amorphous InGaZnO4 of low density (5.53 g/cm³), O atom (bonded to 3 In and 1 Zn; 3.81 Å from the defect) at interstitial H (charge +1; as a hydroxyl; nearest metals Zn at 2.4 Å, In at 2.6 Å, In at 2.7 Å, Ga at 2.9 Å and In at 3.4 Å) by LAK on r²SCAN geometries (remark: such values missed their lab check; a learned potential made the glass; includes a lasting rearrangement of the glass) → nuclear quadrupole coupling constant C_Q of ¹⁷O -2.97 MHz